Ba2FeScO5 (P2_1/m, #11)
functional: r2SCAN+U
electron DOS mass mde: 6.9 m_e
effective conduction band density of states (300 K): 4.5e+20 per cm³
gap to the next-higher conduction band in the same spin channel: 0.00 eV
effective mass of holes: 3.6 m_e
density of states effective mass of holes: 3.7 m_e
valence band effective density of states Nv at 300 K: 1.8e+20 per cm³

Dy5Tc2O12 (C2/m, #12)
functional: DFT (r2SCAN)
ΔHf: -3.21 eV/atom

C5H7FO4 (P2_1/c, #14)
functional: r2SCAN+rVV10
2p orbital population per C atom (occupied states): 2.4
centroid of the occupied C 2p PDOS (E_VBM = 0): -4.76 eV
1s orbital population per H atom (occupied states): 0.7
centroid of the occupied H 1s PDOS (E_VBM = 0): -4.48 eV
2p orbital population per O atom (occupied states): 4.4
centroid of the occupied O 2p PDOS (E_VBM = 0): -3.04 eV

C12H13NO3S (P2_1, #4)
functional: r2SCAN+rVV10
average C Bader charge: 0.30 e
average H Bader charge: 0.09 e
average O Bader charge: -1.20 e
average N Bader charge: -1.32 e
average S Bader charge: 0.13 e